DFT results

compound; symmetry; theory; reflectance at 450 nm [%]; reflectance at 550 nm [%]; reflectance at 633 nm [%]; reflectance at 650 nm [%]
Ni2ThB2C; I4/mmm, tetragonal; r²SCAN; 49; 53; 50; 49
Ga2IrY8; C2/m, monoclinic; r²SCAN; 48; 52; 54; 55
YZr2Ru3; P4/mmm; r²SCAN; 45; 46; 53; 54
AuRh2Zr3; P4/mmm, tetragonal; r²SCAN; 33; 46; 63; 65
NiEr2As2; P6_3/mmc, hexagonal; r²SCAN; 39; 41; 40; 39
ZnCa2SrBa; P4/mmm, tetragonal; r²SCAN; 55; 51; 56; 59
AlCo3; Fm-3m, cubic; r²SCAN; 51; 64; 77; 77
WVTi; Imma, orthorhombic; r²SCAN; 55; 61; 62; 63
Ir2LaSi; Cmcm, orthorhombic; r²SCAN; 50; 52; 50; 51
Hf4PN3; P6_3/mmc, hexagonal; r²SCAN; 63; 76; 70; 70
Ba2PdAg3Sn4; P-4m2; r²SCAN; 41; 46; 63; 64
RhNi5Sc6; Cmmm, orthorhombic; r²SCAN; 36; 33; 42; 45